Computed values

PBEsol run on LiGaMn2O6 (space group R3), spins ferromagnetic finished: average electron effective mass = 1.29 m₀
optB88-vdW run on GaSiP (space group R3m) (remark: doubtful) finished: average electron effective mass = 0.15 m₀
MVS run on CuGa2SbS2 (space group I-4m2) (remark: doubtful: the gap is so narrow that the bands may be inverted) finished: average electron effective mass = 0.11 m₀
HISS run on InFeGaF6 (space group C2) (remark: doubtful) finished: average electron effective mass = 0.85 m₀
r2SCAN+rVV10+SOC run on CsCuF6 (space group R-3), on the lattice of CsAuF6 (remark: doubtful) finished: average electron effective mass = 3.92 m₀
PBEsol run on Y3AlO6 (space group R3), at 9 GPa finished: average electron effective mass = 0.62 m₀
HSE06+D3 run on GeBr4 (space group I-42m), at 4.5 GPa finished: average electron effective mass = 0.71 m₀
vdW-DF2 run on Ba2CaF6 (space group I4/mmm) finished: average electron effective mass = 0.58 m₀